Computed values

| formula | space group | system | functional | quadrupole coupling eQVzz/h of ⁶⁷Zn [MHz] | net spin on the atom (in its Voronoi cell) [electrons] |
|---|---|---|---|---|---|
| zinc monoxide | - | Cu-on-Zn substitution, charge +1, spin 1, about C1 symmetry, nucleus: Zn with 4 O at 1.95 to 2.05 Å, 3.22 Å from the atom with the most spin | DD-PBE0 on HSE06 geometries | 15.9 | 0.004 |
| InGaZnO4 | P2/m | Tc on Ga's site, Ga and Zn ordered in rows, charge +2, spin 1, about Cs symmetry, nucleus: Zn with 4 O at 1.93 to 2.05 Å, 3.29 Å from the atom with the most spin, mean of 2 alike | PBEsol on HSE06 geometries | 12.5 | 0.007 |